* As1 Ca1 Pt1 [P6̄m2, hexagonal], (112̄0) face, 8.4-Å-thick slab: r2SCAN near-Fermi-level density of states (DOS, window half-width ≈ 0.2 eV) 0.633 states/eV per atom
* Au2 Ti1 Zn2 [Cmcm, orthorhombic], (001) face, 4.3-Å-thick slab: rev-vdW-DF2 near-Fermi-level density of states (DOS, window half-width ≈ 0.2 eV) 0.753 states/eV per atom
* ordered Zr₀.₅Ti₀.₅Si₀.₅Ge₀.₅ [Pm, monoclinic], (010) face, 16.6-Å-thick slab: PBEsol near-Fermi-level density of states (DOS, window half-width ≈ 0.2 eV) 0.492 states/eV per atom
* La3 Rh1 Se2 [I4/mmm, tetragonal]: r2SCAN+SOC near-Fermi-level density of states (DOS, window half-width ≈ 0.2 eV) 0.711 states/eV per atom
* Cu1 Ge2 Sr1 Zn1 [P4/nmm, tetragonal], (100) face, 4.3-Å-thick slab: r2SCAN (remark: doubtful) near-Fermi-level density of states (DOS, window half-width ≈ 0.2 eV) 0.374 states/eV per atom
* rock-salt chromium nitride, (001) face, 4.1-Å-thick slab: LDA (remark: not the ground state; doubtful) near-Fermi-level density of states (DOS, window half-width ≈ 0.2 eV) 0.906 states/eV per atom, largest on-site spin moment 0.000 μB
* 4H(a)-tantalum diselenide, ultrathin sheet, 2-layer: GAM near-Fermi-level density of states (DOS, window half-width ≈ 0.2 eV) 0.785 states/eV per atom
* Co5 Ga4 Mg1 [P4/mmm, tetragonal]: HSE06 near-Fermi-level density of states (DOS, window half-width ≈ 0.2 eV) 0.182 states/eV per atom
* manganese monogermanide (MnGe) [P6/mmm, hexagonal], (101̄0) face, 15.9-Å-thick slab: HSE06 near-Fermi-level density of states (DOS, window half-width ≈ 0.2 eV) 0.391 states/eV per atom, spin polarisation near the Fermi level -11.80 %, largest on-site spin moment 3.590 μB
* Fe2Co2Ni [I4mm]: r2SCAN near-Fermi-level density of states (DOS, window half-width ≈ 0.2 eV) 0.811 states/eV per atom, spin polarisation near the Fermi level -68.94 %, largest on-site spin moment 2.906 μB
* HfRhCuZn [F-43m]: r2SCAN+SOC near-Fermi-level density of states (DOS, window half-width ≈ 0.2 eV) 0.605 states/eV per atom, mean Fermi velocity ⟨vF⟩ 4.844 10⁵ m/s
* Al3 Pd1 Si2 Y3 [P6̄2m, hexagonal], (101̄0) face, 11.8-Å-thick slab: HSE06 near-Fermi-level density of states (DOS, window half-width ≈ 0.2 eV) 0.190 states/eV per atom
* Hf6 Pt1 Te2 [P6̄2m, hexagonal]: OFR2 near-Fermi-level density of states (DOS, window half-width ≈ 0.2 eV) 0.501 states/eV per atom
* Ni1 Rh3 [I4/mmm, tetragonal], (100) face, 3.7-Å-thick slab: optPBE-vdW near-Fermi-level density of states (DOS, window half-width ≈ 0.2 eV) 2.105 states/eV per atom, spin polarisation near the Fermi level -16.99 %, largest on-site spin moment 0.372 μB
* Rh1 Y6 Zn5 [Cmmm, orthorhombic], (010) face, 7.4-Å-thick slab: PBEsol near-Fermi-level density of states (DOS, window half-width ≈ 0.2 eV) 0.893 states/eV per atom
* Rh3Pt [P63/mmc]: HISS near-Fermi-level density of states (DOS, window half-width ≈ 0.2 eV) 1.373 states/eV per atom